Compound & Symmetry & Theory & Formation energy per atom [eV atom⁻¹] \\
\hline
BeSc$_{2}$GeS$_{6}$ & P2$_{1}$/c, No. 14 & r²SCAN & -1.41 \\
Th$_{7}$Co$_{4}$Ge$_{2}$Si$_{7}$ & P2$_{1}$/m, No. 11 & r²SCAN & -0.72 \\
RuOsSi$_{4}$ & Cmce, No. 64 & r²SCAN & -0.52 \\
Zr$_{3}$SnO$_{8}$ & P$\bar{4}$3m, No. 215 & r²SCAN & -3.23 \\